Simulation summary

Compound, Space group, Case, Functional, Remark, Result
V₃Si, "C2, #5", "substitutional zinc on the silicon site, site fraction 1/8", HSEsol, "doubtful: the cells may differ in a second way, such as a distortion that only some of them made, so their differences needn't come from the stated change", DOS within ~0.4 eV of EF 0.490 states/eV per atom
Ir₂Ti₂La, "I4/mmm, #139", "neutral iridium on the titanium site, 25-atom host supercell", r2SCAN, -, DOS within ~0.4 eV of EF 0.795 states/eV per atom
AlCo₃, "Fm3̄m, #225", -, HSE06, -, DOS within ~0.4 eV of EF 0.391 states/eV per atom; spin polarization near EF -43.67 %; maximum spin magnetic moment on a single atom 2.293 μB
AuNb₃Ta₂, "Cmmm, #65", -, MS-PBEl, -, DOS within ~0.4 eV of EF 0.963 states/eV per atom
B19 PdTi, -, "substitutional copper on the palladium site, site fraction 1/16", r2SCAN+SOC, -, DOS within ~0.4 eV of EF 1.064 states/eV per atom
Pt₈W, "I4/mmm, #139", "substitutional palladium on the platinum site (next to 10 Pt and 2 W), site fraction 1/24", GAM, -, DOS within ~0.4 eV of EF 0.855 states/eV per atom
Mo₆VNb, "P4/mmm, #123", "substitutional zirconium on the niobium site, site fraction 1/4", PBEsol, -, DOS within ~0.4 eV of EF 0.576 states/eV per atom
Al₅RhTi, "P4/mmm, #123", "neutral rhodium vacancy, 28-atom host supercell", PBEsol, -, DOS within ~0.4 eV of EF 0.444 states/eV per atom
Nb₂Ta₆CN₃, "P2/m, #10", "neutral tantalum vacancy (site 2 of 3), 24-atom host supercell", PBEsol, -, DOS within ~0.4 eV of EF 0.431 states/eV per atom
Ta₂CoSe₆, "C2/m, #12", -, MGGAC, -, DOS within ~0.4 eV of EF 0.377 states/eV per atom
Zr2PdSb3, P-4m2, "Ti substituting for Zr, 25% Ti", rev-vdW-DF2, -, DOS within ~0.4 eV of EF 0.600 states/eV per atom
Sn₅Ni₅NbZr₄, "R3m, #160", "substitutional aluminum on the tin site (site 5 of 5), site fraction 1/15", r2SCAN, -, DOS within ~0.4 eV of EF 0.247 states/eV per atom
Mg5RhAg, P4/mmm, -, PBEsol, -, DOS within ~0.4 eV of EF 0.409 states/eV per atom
GaAu₅Sc₆, "C2/m, #12", "neutral interstitial nitrogen, 36-atom host supercell", HSE06, -, DOS within ~0.4 eV of EF 0.452 states/eV per atom
Sc2Ru3Sn, P-3m1, "Fe substituting for Ru (next to 6 Sc and 2 Sn), 1 in 18", PBEsol, -, DOS within ~0.4 eV of EF 0.762 states/eV per atom; spin polarization near EF -10.82 %; total spin magnetic moment of the cell 2.231 μB; maximum spin magnetic moment on a single atom 2.052 μB
FeSi-type AlPd, -, "substitutional arsenic on the aluminum site, site fraction 1/16", rVV10, -, DOS within ~0.4 eV of EF 0.198 states/eV per atom
SrZn4Si3, P4/mmm, "Zr substituting for Sr, 1 in 4", HSE06, -, DOS within ~0.4 eV of EF 0.209 states/eV per atom
Ni₃PtZr₂Si₄, "P4̄m2, #115", "neutral zirconium on the silicon site (site 2 of 3), 40-atom host supercell", r2SCAN+rVV10, -, DOS within ~0.4 eV of EF 0.467 states/eV per atom
Ga₂Hf₈C₃N₃, "P3̄m1, #164", -, r2SCAN+SOC, -, DOS within ~0.4 eV of EF 0.224 states/eV per atom
α-Nb₂C, "Pnma, #62", "substitutional tantalum on the niobium site (site 2 of 2), site fraction 1/16", PBEsol, -, DOS within ~0.4 eV of EF 0.478 states/eV per atom
Lu₂MgGe₂, "P4/mbm, #127", "substitutional silicon on the germanium site, site fraction 1/12", r2SCAN, -, DOS within ~0.4 eV of EF 0.252 states/eV per atom
Ta₄Zr₃C₇, "P1, #1", "neutral carbon vacancy (site 3 of 7), 42-atom host supercell", LDA, -, DOS within ~0.4 eV of EF 0.260 states/eV per atom
AuPdCa₂, "P4/mmm, #123", "substitutional sodium on the calcium site, site fraction 1/16", r2SCAN, -, DOS within ~0.4 eV of EF 0.400 states/eV per atom
Mg2Fe3P, R-3m, "In substituting for Mg, 12.5% In", PBEsol, not the ground state, DOS within ~0.4 eV of EF 0.745 states/eV per atom; spin polarization near EF -37.58 %; total spin magnetic moment of the cell 18.5 μB; maximum spin magnetic moment on a single atom 1.687 μB
Al₂Ru₃Ti, "P4/mmm, #123", "neutral aluminum on the titanium site, 24-atom host supercell", optB88-vdW, -, DOS within ~0.4 eV of EF 0.666 states/eV per atom
ordered SnS₁.₅Te₀.₅, "Pm, #6", -, MS-PBEl, -, DOS within ~0.4 eV of EF 0.165 states/eV per atom
Fe₂Nb, "Fd3̄m, #227", "substitutional copper on the iron site, site fraction 1/16", HSEsol, -, DOS within ~0.4 eV of EF 0.715 states/eV per atom; spin polarization near EF 31.86 %; maximum spin magnetic moment on a single atom 2.863 μB
InCu₄Ca, "F4̄3m, #216", "neutral indium vacancy, 24-atom host supercell", r2SCAN+SOC, -, DOS within ~0.4 eV of EF 0.397 states/eV per atom
AlWTi₂, "Fm3̄m, #225", "substitutional zirconium on the titanium site, site fraction 1/16", PBEsol, -, DOS within ~0.4 eV of EF 0.677 states/eV per atom
MoTaSi, "P6̄2m, #189", "substitutional antimony on the silicon site (6-fold site), site fraction 1/9", HSE06, -, DOS within ~0.4 eV of EF 0.229 states/eV per atom
Nb2Pt9Au, P4/mmm, "neutral H interstitial, 24-atom cell", MVS, -, DOS within ~0.4 eV of EF 0.402 states/eV per atom
Y₄AsSe₃, "Cmmm, #65", "neutral selenium self-interstitial, 32-atom host supercell", PBEsol, -, DOS within ~0.4 eV of EF 0.367 states/eV per atom